DFT results

[r²SCAN] a-In–Ga–Zn–O with cation ratio In:Ga:Zn = 1:3:6, O atom (bonded to 1 In, 1 Ga and 1 Zn; 3.33 Å from the defect) at an O vacancy (charge 0; the missing O was bonded to 2 In, 1 Ga and 1 Zn; nearest metals Zn at 1.8 Å, In at 1.8 Å, Ga at 2.3 Å, In at 2.6 Å and Zn at 3.3 Å) (remark: such values missed their lab check; a learned potential made the glass; it may ionize in a larger cell): ¹⁷O C_Q = 4.56 MHz, electric-field-gradient (EFG) asymmetry η = 0.71
[r2SCAN on r2SCAN+rVV10 geometries] hydrogenated amorphous silicon carbonitride (SiCN:H) with 39% H (modelled as Si36N22C28H54), one Ar atom, at one cell's lowest site, centred 2.23 Å from the nearest atom of the undisturbed glass, closest contact Ar to H 2.72 Å (remark: not checked against measurements; the glass is a bond-switching model): energy of solution from the gas phase (negative if energetically favourable) = 0.05 eV
[optB88-vdW//rev-vdW-DF2] chlorine transfer from adsorbed Al(CH3CH(CH2)CH3)Cl to the Al/Ni-terminated NiAl(110) surface leaving adsorbed Al(CH3CH(CH2)CH3) (remark: this method puts whole depositions too far uphill): reaction energy relative to isolated adsorbed species, without coadsorbate interactions = 0.49 eV
[r²SCAN] the Hf vacancy on Hf/Si-terminated CuAl2-type Hf2Si(101), ideal cut, lowest-energy termination (remark: this method missed its lab check on pure metals' adatoms; may include the magnetism of the slab's underside; uses lower magnetic states in which it wasn't relaxed; this ideal face wouldn't be stable in equilibrium; the path runs obliquely to this direction): migration energy barrier in the [-1-11] direction = 2.58 eV, diffusion activation energy Q = E_f + Em along [-1-11], stoichiometric crystal at 300 °C = 3.11 eV, activation energy for migration across [-1-11] = 2.58 eV, activation energy for diffusion perpendicular to [-1-11] (formation + migration), stoichiometric crystal at 300 °C = 3.11 eV
[PBEsol on HSE06 geometries] SiO2 on 4H-SiC(11-20), interstitial C (charge 0; spin moment 2 μB; 6.4 Å into the 4H-SiC from the interface; nearest its centre are C at 0.0 Å, C at 1.4 Å and Si at 1.8 Å) in a stack (remark: atoms' shifts narrowly missed their lab check; one small model of the interface): change in initial-state Si 2p binding energy caused by the defect at one atom 3.1 Å from its centre = 0.05 eV, mean defect-induced chemical shift of the carbon 1s binding energy (initial state, 4 atoms at 3.1 Å from the defect centre) = 0.23 eV, change in initial-state Si 2p binding energy caused by the defect at one atom 3.4 Å from its centre = 0.09 eV
[B3LYP-D4/C-PCM] first intermediate in the aqueous cleavage of the Si-N bond of Si(NH2)2(OH)-NHSiH3 (a cluster model of silicon nitride) by OH⁻ with N(CH3)4⁺, 3 further explicit waters, etchant at 1 mol/L, its parts already together, associative path; at this point: adduct: internuclear distance of the scissile Si–N bond to the leaving group = 1.760 angstrom
[PBEsol ΔSCF on HSE06 geometries] amorphous HfO2 on amorphous In3GaZn2O8, mean line of the regular O atoms inside the amorphous HfO2 in a stack (remark: one small model of the interface; includes this model's interface dipole): O 1s core-level shift with respect to the mean binding energy in the a-In3GaZn2O8 interior = -0.12 eV
[transition-state theory on rev-vdW-DF2//r2SCAN+rVV10] clean molybdenum (110) surface, reaction CHO2* → H* + CO2 at a full inhibitor layer of HCOOH (bound by HCOOH → CHO2* + ½ H2; 7.2 per nm²), simulation cell cross-section 1.54 nm² (remark: r2SCAN+rVV10 missed its lab check on layers' densities and losses; a higher saddle may lie on the way): Arrhenius activation energy in the forward direction at 250 °C = 1.34 eV, 250 °C rate constant in the forward direction, as log10(k/s⁻¹) = 0.8, log10 of the reverse rate constant in s⁻¹ at 250 °C = 7.0
[r²SCAN] amorphous ternary oxide containing gallium and zinc in a mole ratio of 5 to 1, O atom (bonded to 3 Ga at 1.86 to 1.90 Å) (the 2nd highest in coupling of 3 such), sample 2, generated by quenching, no defect introduced (remark: such values missed their lab check; a learned potential made the glass): ¹⁷O C_Q = 5.24 MHz, electric-field-gradient (EFG) asymmetry η = 0.47
[r2SCAN+rVV10] fluorinated wurtzite ZnO(10-10) with 11.9 F/nm², ligand transfer F* + HCl → Cl* + HF, which hands Cl to a top Zn atom (originally bonded to 4 F and 1 O), 1.34 nm^2 surface supercell (remark: this method missed its lab check on barriers; the surface is metastable, as it has a lower form): reaction barrier with respect to the adsorbed reactant = 0.08 eV, apparent activation barrier relative to the separated reactants = -0.35 eV, reverse activation barrier relative to the adsorbed products = 0.24 eV
[r²SCAN] BN (boron nitride) in F-43m, (C_B–O_N) defect complex, q = 0 (remark: such values missed their lab check): N 1s binding-energy shift from the defect-free crystal in the initial-state approximation (average of 3 atoms 2.0 Å from the defect center) = 0.77 eV, N 1s binding-energy shift from the defect-free crystal in the initial-state approximation (average of 2 atoms 2.7 Å from the defect center) = 0.17 eV, N 1s binding-energy shift from the defect-free crystal in the initial-state approximation (average of 3 atoms 3.3 Å from the defect center) = -0.01 eV
[r2SCAN + Landauer transport] Ag at the Σ19 (331)[1-10] symmetric tilt grain boundary in fcc Cu, occupying Cu lattice sites, 3.59 solutes per nm² (remark: this method missed its lab check on pure metals' clean boundaries; may not be converged): increase in resistance-area product over the clean boundary = 0.058 fΩ m², resistance-area product = 0.313 fΩ m², ⟨R⟩, average electron reflection probability = 26.6 %, specific Landauer conductance (per unit area) = 0.8491 ×10¹⁵ S/m²